* Ti<sub>3</sub>HfC<sub>2</sub> [Pm, no. 6]: PET-OMat-S (machine-learned potential) G<sub>H</sub> 59.98 GPa, VRH-averaged elastic modulus E 156.7 GPa, Hill-averaged Poisson ratio 0.306, longitudinal sound velocity v<sub>l</sub> (polycrystalline) 5.629 km/s, transverse elastic wave velocity in the polycrystal 2.975 km/s, elastic Debye temperature θ<sub>D</sub> 409.5 K
* PdRuGe<sub>2</sub> [P4/mmm, no. 123]: MACE-MPA-0 (machine-learned potential) G<sub>H</sub> 16.13 GPa, VRH-averaged elastic modulus E 46.74 GPa, stiffness matrix element C11 229.8 GPa, stiffness matrix element C12 120.5 GPa, stiffness matrix element C13 143.1 GPa, stiffness matrix element C33 149.9 GPa